DFT results

- reaction Ru(cyclo[C(CH2CH3)CCHCHCH])(dmpd)* → Ru(dmpd)* + cyclo[C(CH2CH3)CCHCHCH]* on Ru(10-15), dmpd: 2,4-dimethylpentadienyl: RPBE//rev-vdW-DF2 (remark: this method puts whole depositions too far uphill) reaction energy with each species adsorbed separately -0.33 eV
- aqueous [Sn(NH3)(OH)(H2O)3]⁺, roughly square pyramidal, singlet: B3LYP-D4/C-PCM with no outer waters length of the Sn–ammine bond 2.374 angstrom, Sn–OH bond length 2.081 angstrom, shortest bond distance between tin and an aqua ligand 2.528 angstrom, largest Sn–Ow bond distance 2.899 angstrom
- amorphous InGaO_x (In/Ga = 1/5), O atom (neighbours Ga at 1.82 Å (which has 4 O), Ga at 1.87 Å (3 O), Ga at 2.03 Å (5 O); 3.07 Å from the defect) at an O vacancy (charge +1; the missing O was bonded to 3 Ga; nearest metals Ga at 1.7 Å, Ga at 1.9 Å, Ga at 2.3 Å, In at 3.5 Å and Ga at 3.7 Å): LAK on r2SCAN geometries (remark: a learned potential made the glass; this form is never the stable one in HSE06) integrated s spin density within the atom's PAW sphere 0.003 electrons, p-electron spin moment of the atom within its PAW sphere 0.067 electrons
- hydroxylated α-Al2O3(0001) surface with 15.3 bridging OH groups per nm², band of the antisymmetric C-H stretch of CH3 bonded to O (one mode per cell) at the reacting site after the step O-H* + Hf(MeCp)2Me(OMe) → O-Hf(MeCp)2(OMe)* + CH4, 1.4 nm² cell: DFT-PBEsol (remark: not checked against measurements; the product may have lower forms; rough, from few k-points) sum of the two in-plane components of the infrared intensity per cell 31 km/mol